First-principles data

At the DFT (r2SCAN) level, rutile GeO2:Zr (P42/mnm) with Zr_Ge on 4.17% of Ge sites, 1.5×10²¹ cm⁻³ (periodic array of neutral dopants, at the undoped r2SCAN lattice, site symmetry mmm) (remark: not checked against measurements) shows a mean nearest-neighbour distance of zirconium of 2.035 Å, a min. NN distance of Zr of 2.035 Å, a largest distance from Zr to a nearest neighbor of 2.036 Å, a displacement of the Zr atom from its ideal lattice site of 0.00 Å and an average first-shell distance around the replaced atom in the undoped lattice of 1.888 Å.